compound & space group & case & method & volume per atom [A^3/atom] \\
\hline
In2Ti6N & P4/mmm & - & r2SCAN & 16.1 \\
AlGaBa2 & R3m & ε_biax = +4.5% in the (0001) plane & PBEsol & 41.3 \\
CdHgS2 & Cm & - & r²SCAN0 & 25.3 \\
In2Rb3I5 & C2/m & - & r2SCAN & 47.4 \\